Calculated properties

bixbyite indium oxide, Fe_i, charge state +2, 4 unpaired electrons, free-carrier scattering neglected
functional: r²SCAN + T-matrix and Boltzmann transport
remark: this method missed its lab check on dopants that give free carriers; the defect's scattering is probably a little low; leaves out scattering by the defect's spin or reorientation; may not be converged in the phonon mesh; rough, as an atom is too loosely held to be harmonic
threshold defect concentration (10% decrease in lattice thermal conductivity κ_lat, 300 K): 9.3e+18 per cm³
threshold defect concentration (50% decrease in lattice thermal conductivity κ_lat, 300 K): 1.8e+20 per cm³

3C-silicon carbide, Ag_C, charge state +3, free-carrier scattering neglected
functional: PBEsol (partly with r²SCAN force constants) + T-matrix and Boltzmann transport
remark: the same calculation in r2SCAN missed its lab check on dopants that give free carriers; the defect's scattering is probably a little low; from a small supercell, whose images affect the defect strongly
threshold defect concentration (10% decrease in lattice thermal conductivity κ_lat, 300 K): 3.5e+18 per cm³
threshold defect concentration (50% decrease in lattice thermal conductivity κ_lat, 300 K): 4.9e+19 per cm³